Simulation summary

With r2SCAN+rVV10, we obtain for wz-GaN with a cation-site Y concentration of 8.33% ((0001) layer under equibiaxial strain of +2%, one Ga44Y4N48 special quasi-random cell, domain-wall-free polarity inversion through the h-BN-like layered structure) a volume per cation site (at the transition state) of 22.96 Å³, a c/a ratio (at the transition state) of 1.481 and a calculated band gap (at the transition state) of 1.9 eV.